Task: estimate the DFT (LDA) result for a nanosheet of B4N3P [R-3m] (5 layers).
Answer: energy of cleavage 0.19 J m-2